DFT results

compound  space group  case  functional  remark  result  lab value
triclinic CuNb$_2$O$_6$  P$\bar{1}$  Cu-site Ag, 1 out of 4  PBEsol  not the ground state  theoretical width of the largest electronic gap close to E$_F$ 1.292 eV; theoretical occupied-unoccupied gap 0.257 eV  CuNb2O6 (phase not stated): band gap = 1.9 eV (powder, p-type, solution combustion synthesis, calcined at 600 C)
tetragonal KNaLaNbO$_5$  P4/nmm  Nb-site Ru, 1 out of 4  HSE12s  -  theoretical width of the largest electronic gap close to E$_F$ 3.192 eV; theoretical occupied-unoccupied gap 3.192 eV; total magnetic moment per cell 3 μ_B  -
HfSn$_2$S$_3$Se$_3$  -  Sn-site Pb (next to 4 S and 2 Se) in a sheet, with 25% lead  r2SCAN  -  theoretical width of the largest electronic gap close to E$_F$ 0.414 eV; theoretical occupied-unoccupied gap 0.414 eV  -
monoclinic ordered Sc$_{0.5}$Al$_{0.5}$N  Pm  -  WC  -  theoretical width of the largest electronic gap close to E$_F$ 3.059 eV; theoretical occupied-unoccupied gap 3.059 eV  -
orthorhombic Na$_2$AgP  Cmcm  neutral H in an interstitial position, periodic cell with 32 atoms  HSE06  -  theoretical width of the largest electronic gap close to E$_F$ 1.135 eV; theoretical occupied-unoccupied gap 0.000 eV  -
Pt3SnSeS7  P1  N substituting for S (site 2 of 7), 1 in 28  DD-r2SCANH  -  theoretical width of the largest electronic gap close to E$_F$ 1.449 eV; theoretical occupied-unoccupied gap 1.449 eV; total magnetic moment per cell 1 μ_B; maximum site-projected spin moment 0.754 μ_B  -
kyanite (Al$_2$SiO$_5$)  P$\bar{1}$  Al-site Bi (site 4 of 4), 1 out of 8  PBEsol  doubtful: the cell isn't fully relaxed  theoretical width of the largest electronic gap close to E$_F$ 3.882 eV; theoretical occupied-unoccupied gap 3.882 eV  undoped Al2SiO5 (kyanite, P-1): band gap = 9.4 eV (300 K, normal-incidence specular reflectance)
tetragonal Rb$_5$AgO$_2$Te  P4/mmm  -  HSE06  -  theoretical width of the largest electronic gap close to E$_F$ 2.387 eV; theoretical occupied-unoccupied gap 2.387 eV  -